Simulation summary

antipolar Pbca ZrO2 (001) slab in vacuum (6 cation layers), indices for (a, b, c) = (10.1, 5.3, 5.1) Å, 2 HF(ads) per 53 Å² on each side | r²SCAN+rVV10 (remark: not checked against measurements) | mean bond length of O bound to 4 cations (at the surface) 2.21 Å | mean Bader charge of O bound to 4 cations (at the surface) -1.35 e | mean bond length of OH bound to 2 cations (at the surface) 2.19 Å | mean Bader charge of OH bound to 2 cations (at the surface) -0.68 e